{"compound": "intermetallic Zr₂MoAu", "space_group": "P4/mmm", "system": "under +1.5% shear between [100] and [001]", "method": "r2SCAN", "calculated band gap [eV]": 0.00}
{"compound": "Ti₂CuC (titanium copper carbide)", "space_group": "P6₃/mmc", "method": "PBEsol", "calculated band gap [eV]": 0.00}